Simulation summary

WC gives Au₂Ge₂BiSb [Pm] a DOS within ~0.2 eV of EF of 0.455 states/eV per atom.

optB88-vdW predicts that Cr₃WSb₈ [P422] (biaxially strained by -2.4% in the (110) plane) has a DOS within ~0.4 eV of EF of 0.642 states/eV per atom, a near-EF spin polarization of 20.12 % and a maximum site-projected spin moment of 3.003 μB.